[optB88-vdW on rev-vdW-DF2 geometries] bare Cu(100), ordered monolayer of the alkyne C10H18 (R-C≡CH → RCC* + ½ H2, R = octyl), 5.26 molecules per nm², 2 per cell (remark: this kind of calculation missed its lab check; such changes were mostly too negative; noisy by about 0.05 eV): change in work function on coating = -1.89 eV
[r²SCAN+rVV10 on rev-vdW-DF2 geometries] clean (111) facet of Cu2O, ordered monolayer of the carboxylic acid C7H5F9O2 (R-COOH → RCOO* + H*, R = 1H,1H,2H,2H-perfluorohexyl, H* on a surface anion), 3.23 molecules per square nanometre, with 1 in the computational cell (remark: this kind of calculation missed its lab check; such changes were mostly too negative; a non-stoichiometric surface may be more stable; protons moved, so the layer isn't quite the equation's product; includes a rearrangement of the surface): change in work function on coating (the step in the vacuum level, with no band bending) = 0.21 eV
[optB88-vdW on rev-vdW-DF2 geometries] bare monoclinic HfO2(001), ordered monolayer of the sulfonic acid C4H10O3S (R-SO3H → RSO3* + H*, R = butyl, H* on a surface anion), 3.79 molecules per nm², 1 per cell (remark: this kind of calculation missed its lab check; such changes were mostly too negative): change in work function on coating (the step in the vacuum level, with no band bending) = -1.41 eV
[BEEF-vdW on rev-vdW-DF2 geometries] clean Mo(110), ordered monolayer of the phosphonic acid C4H11O3P (R-PO(OH)2 → RPO3H* + ½ H2, R = butyl), 4.09 molecules per square nanometre, with 2 in the computational cell (remark: this kind of calculation missed its lab check; such changes were mostly too negative): change in work function on coating = -2.44 eV
[BEEF-vdW on rev-vdW-DF2 geometries] hydroxyl-terminated α-Al2O3(0001) (bridging OH, 15.3 nm⁻²), ordered monolayer of the aminosilane C6H17NSi (O-H* + R-SiMe2(NMe2) → O-SiMe2R* + HNMe2, R = ethyl), 2.56 molecules per square nanometre, with 2 in the computational cell (remark: this kind of calculation missed its lab check; such changes were mostly too negative): change in work function on coating (the step in the vacuum level, with no band bending) = 0.36 eV
[BEEF-vdW on rev-vdW-DF2 geometries] clean Ag(111), ordered monolayer of the thiol C12H26S (R-SH → RS* + ½ H2, R = dodecyl), 4.63 molecules per square nanometre, with 1 in the computational cell (remark: this kind of calculation missed its lab check; without the metal adatoms that real thiolates bind; such changes were mostly too negative): change in work function on coating = -0.35 eV
[r²SCAN+rVV10 on rev-vdW-DF2 geometries] bare rutile TiO2(110), ordered monolayer of the phosphonic acid C8H19O3P (R-PO(OH)2 → RPO3H* + H*, R = octyl, H* on a surface anion), 2.61 molecules per square nanometre, with 1 in the computational cell (remark: this kind of calculation missed its lab check; sensitive to the slab's thickness; such changes were mostly too negative): change in work function on coating (the step in the vacuum level, with no band bending) = -1.19 eV
[BEEF-vdW on rev-vdW-DF2 geometries] clean (100) facet of TiN, ordered monolayer of the thiol C10H5F17S (R-SH → RS* + ½ H2, R = 1H,1H,2H,2H-perfluorodecyl), 3.2 molecules per square nanometre, with 2 in the computational cell (remark: this kind of calculation missed its lab check; such changes were mostly too negative): change in work function on coating = 1.68 eV
[r²SCAN+rVV10 on rev-vdW-DF2 geometries] clean W(110), ordered monolayer of the phosphonic acid C4H11O3P (R-PO(OH)2 → RPO3* + H2, R = butyl), 4.72 molecules per square nanometre, with 1 in the computational cell (remark: this kind of calculation missed its lab check; such changes were mostly too negative): change in work function on coating = -1.76 eV
[optB88-vdW on rev-vdW-DF2 geometries] bare monoclinic WO3(001), ordered monolayer of the phosphonic acid C4H11O3P (R-PO(OH)2 → RPO3H* + H*, R = butyl, H* on a surface anion), 3.69 molecules per nm², 2 per cell (remark: this kind of calculation missed its lab check; such changes were mostly too negative; protons moved, so the layer isn't quite the equation's product): change in work function on coating (the step in the vacuum level, with no band bending) = -1.87 eV
[optB88-vdW on rev-vdW-DF2 geometries] clean Ru(0001), ordered monolayer of the thiol C11H24S (R-SH → RS* + ½ H2, R = undecyl), 5.29 molecules per square nanometre, with 1 in the computational cell (remark: this kind of calculation missed its lab check; such changes were mostly too negative; noisy by about 0.05 eV): change in work function on coating = -2.42 eV
[r²SCAN+rVV10 on rev-vdW-DF2 geometries] clean Co(0001), ordered monolayer of the alcohol C4H10O (R-OH → RO* + ½ H2, R = butyl), 5.44 molecules per square nanometre, with 2 in the computational cell (remark: this kind of calculation missed its lab check; such changes were mostly too negative): change in work function on coating = -2.08 eV